At the r2SCAN level, CrMnNi₂ [I4/mmm] shows a largest on-site spin moment (sphere-integrated) of 3.47 Bohr magnetons.
According to r2SCAN shifted to the HSE06 gap, Th(SO₄)(TeO₃) [P2₁/c] has a refractive index n for 589 nm light polarised almost normal to the a–b plane of 1.84, an index of refraction along b at a wavelength of 589 nm of 1.88 and a refractive index for 589 nm light polarised at an angle of 4° to the a-axis of 1.90.
At the r2SCAN+U level, LiGaNpCl₆ [P4₂nm] shows a Bader partial charge averaged over Li sites of 0.93 e, a Bader partial charge averaged over Ga sites of 0.79 e, a Bader partial charge averaged over Np sites of 2.36 e and a Bader partial charge averaged over Cl sites of -0.68 e.
At the r2SCAN level, Zr₂WAl₃ [R3̄m] shows a bulk modulus B of 146 GPa.
At the r2SCAN level, CrPd₁₅Sb₄ [P4/mmm] shows an orbital-resolved DOS at E_F for Cr 3d (eV⁻¹ per Cr atom) of 0.81, an orbital-resolved DOS at E_F for Pd 4d (eV⁻¹ per Pd atom) of 0.29, an orbital-resolved DOS at E_F for Sb 5s (eV⁻¹ per Sb atom) of 0.038 and an orbital-resolved DOS at E_F for Sb 5p (eV⁻¹ per Sb atom) of 0.49.
At the r2SCAN level, MgPdPtCu [F4̄3m] shows a shear modulus of elasticity of 53.9 GPa, a Young's modulus of 145 GPa, a Poisson ratio (ν) of 0.34, a crystal density of 11.3 g/cm3, a bulk modulus −V(∂P/∂V) of 153 GPa and a universal anisotropy index A^U of 2.8.
According to r2SCAN, MgIn₃Ga₃ [R3̄] has an imaginary dielectric function ε_2 (interband only) at 3 eV of 5.3 and an imaginary dielectric function ε_2 (interband only) at 5 eV of 1.1.
At the r2SCAN+rVV10 level, C13H10Cl2N2PtS [P-1] shows a ΔE(VB1–VB2) of 0.00 eV.
At the r2SCAN+U level, U₂Am₃O₁₀ [C2/m] shows a density of states at the Fermi level of 0.44 per eV per atom.
At the r2SCAN+rVV10 level, Rb₄ClF₃ [Cmmm] shows a Bader partial charge averaged over Rb sites of 0.87 e, a Bader partial charge averaged over Cl sites of -0.83 e and a Bader partial charge averaged over F sites of -0.88 e.
According to r2SCAN+rVV10, CsRbS [P4/nmm] has a formation energy of -1.24 eV/atom.
According to r2SCAN+rVV10 shifted to the HSE06 gap, Cs₂CuP [Cmcm] has a calculated absorption threshold measured from the band-gap energy of 0.26 eV, a threshold energy for direct absorption of 10 per micrometer of 2.21 eV, a direct-transition absorption coefficient α(589 nm) of 4.5 per μm and a theoretical maximum power conversion efficiency of a 0.5 μm thick solar cell from direct absorption of 21.6 %.
According to r2SCAN, Pt4B [P4/nmm] has an imaginary dielectric function ε_2 (interband only) at 0.5 eV of 112, an imaginary dielectric function ε_2 (interband only) at 0.75 eV of 56, an imaginary dielectric function ε_2 (interband only) at 1 eV of 40, an imaginary dielectric function ε_2 (interband only) at 1.25 eV of 32, an imaginary dielectric function ε_2 (interband only) at 1.5 eV of 25 and an imaginary dielectric function ε_2 (interband only) at 2 eV of 19.
According to r2SCAN+U, Mn₂ZrF₈ [I4̄] has a bulk modulus B of 89 GPa.
According to r2SCAN, MoAl₁₂ [Im3̄] has an imaginary dielectric function ε_2 (interband only) at 3 eV of 23 and an imaginary dielectric function ε_2 (interband only) at 5 eV of 6.5.
At the r2SCAN level, Mg₈In₃Bi₂ [Cmmm] shows an electric field gradient (EFG) V_zz at bismuth nuclei of 14.1 ×10²¹ V/m², an asymmetry parameter η of the Bi EFG tensor of 0.72, a size of the Bi NMR quadrupolar coupling C_Q of 144 MHz and a highest zero-field quadrupole resonance frequency of the Bi nuclei of 22.9 MHz.